DFT results

Formula  Space group  Functional  Result
CNi2  P4_2/mnm, #136  PBEsol+DMFT  largest long-lived d-shell local moment in the paramagnetic state 0.036 Bohr magnetons; maximum instantaneous local moment of a d shell 1.041 Bohr magnetons; effective mass enhancement 1.199
Co3FePd  P2_1/m, #11  EAM (force field)  V/N 12.1 Å³/atom